Relaxed structures from a DFT study of the aqueous cleavage of the Si-N bond of Si(OH)3-NHSiH3 (a cluster model of silicon nitride) by F⁻; 4 further explicit waters

They can include metastable forms and fragments. Learned potentials proposed many of the starting structures.

The reactants' complex (1 F, 15 H, 1 N, 7 O and 2 Si atoms, charge -1, singlet), relaxed in B3LYP-D4 in a continuum of water:
26
pbc="F F F"
O -0.735 0.942 0.85
Si -0.958 0.492 -0.723
O -0.223 1.651 -1.627
O -0.352 -0.997 -1.015
N -2.618 0.398 -1.124
Si -3.448 -0.799 -2.06
F 2.18 -1.168 -0.845
O -0.319 -1.109 2.551
O 1.864 1.767 1.624
O 2.458 1.442 -1.124
O 2.287 -1.013 1.714
H -0.708 0.207 1.519
H 0.762 1.693 -1.515
H 0.649 -1.109 -0.973
H -3.212 1.134 -0.741
H -3.572 -2.104 -1.357
H -2.748 -1.059 -3.343
H -4.813 -0.29 -2.34
H -0.36 -0.872 3.489
H 0.647 -1.156 2.336
H 0.92 1.649 1.381
H 2.153 0.845 1.798
H 2.399 1.703 -0.179
H 2.445 0.45 -1.082
H 2.301 -1.136 0.717
H 3.001 -1.561 2.07

The products' complex (1 F, 15 H, 1 N, 7 O and 2 Si atoms, charge -1, singlet), relaxed in B3LYP-D4 in a continuum of water:
26
pbc="F F F"
O 2.122 -0.809 0.297
Si 1.178 0.423 0.815
O -0.088 0.755 -0.08
O 2.218 1.66 1.079
N 0.691 -2.808 -0.955
Si -0.376 -3.598 0.171
F 0.653 -0.028 2.304
O 1.1 4.144 1.106
O -2.556 0.176 0.776
O -0.812 3.231 -0.592
O -0.653 -0.469 -2.371
H 1.65 -1.576 -0.142
H 0.231 -2.173 -1.622
H 1.846 2.578 1.116
H 1.331 -3.419 -1.467
H -1.111 -2.542 0.908
H -1.374 -4.509 -0.454
H 0.452 -4.391 1.111
H 0.365 3.941 0.471
H 1.651 4.803 0.657
H -1.621 0.369 0.483
H -2.567 -0.78 0.926
H -1.717 3.325 -0.262
H -0.562 2.273 -0.408
H -1.615 -0.575 -2.355
H -0.436 -0.002 -1.513

An intermediate (1 F, 15 H, 1 N, 7 O and 2 Si atoms, charge -1, singlet), relaxed in B3LYP-D4 in a continuum of water:
26
pbc="F F F"
O -0.987 1.12 0.196
Si -0.786 -0.443 0.843
O 0.333 -0.64 2.11
O 0.483 -0.742 -0.335
N -1.753 -1.757 0.249
Si -1.414 -2.732 -1.13
F -2.017 -0.069 2.04
O 1.742 0.957 -2.027
O 2.595 0.911 1.968
O -1.026 1.478 -2.575
O 1.34 2.705 0.215
H -1.705 1.604 0.629
H 1.801 1.722 -1.419
H 1.139 -1.386 -0.035
H -2.646 -1.921 0.71
H -2.543 -3.695 -1.267
H -0.168 -3.536 -1.007
H -1.325 -1.978 -2.408
H 0.48 2.228 0.197
H 1.305 0.28 -1.448
H 1.801 0.327 2.061
H 2.766 1.244 2.861
H -1.151 1.351 -1.609
H -0.059 1.352 -2.66
H 1.868 2.177 0.855
H -0.071 -0.554 2.986

An intermediate (1 F, 15 H, 1 N, 7 O and 2 Si atoms, charge -1, singlet), relaxed in B3LYP-D4 in a continuum of water:
26
pbc="F F F"
O -1.835 -0.232 -2.002
Si -1.736 0.254 -0.399
O -1.172 1.743 -0.004
O -2.029 -0.857 0.832
N 0.097 -0.527 -0.478
Si 0.266 -2.206 -1.087
F -3.367 0.778 -0.393
O 1.837 0.298 2.104
O 1.897 1.359 -1.906
O 1.321 2.21 0.466
O -0.237 -1.355 2.938
H -2.699 -0.07 -2.406
H -0.186 1.928 0.187
H -2.937 -0.827 1.169
H 0.667 0.089 -1.088
H 0.556 -2.129 -2.533
H -0.965 -2.975 -0.83
H 1.405 -2.83 -0.375
H 2.641 -0.132 1.781
H 0.538 -0.436 0.447
H 1.401 1.886 -2.549
H 1.729 1.804 -1.007
H 1.511 3.115 0.749
H 1.68 1.1 1.482
H 0.516 -0.777 2.675
H -0.899 -1.213 2.228

An intermediate (1 F, 15 H, 1 N, 7 O and 2 Si atoms, charge -1, singlet), relaxed in B3LYP-D4 in a continuum of water:
26
pbc="F F F"
O 0.963 -0.308 1.709
Si 1.055 0.326 0.143
O 2.227 -0.288 -0.891
O -0.152 1.208 -0.445
N 0.029 -1.425 -0.349
Si 0.614 -2.968 0.337
F 2.075 1.609 0.664
O -0.905 0.729 -2.939
O -1.707 -0.583 2.61
O 0.042 3.818 -0.605
O -2.602 0.858 0.39
H 1.45 0.217 2.361
H 3.027 0.258 -0.917
H -1.66 0.992 0.044
H 0.012 -1.447 -1.373
H 2.083 -2.926 0.471
H 0.239 -4.071 -0.582
H -0.041 -3.168 1.644
H -0.593 0.913 -2.002
H -0.149 0.953 -3.499
H -0.752 -0.537 2.391
H -2.127 -0.106 1.858
H 0.855 4.072 -0.146
H 0.007 2.812 -0.52
H -0.945 -1.258 -0.072
H -3.044 0.319 -0.282
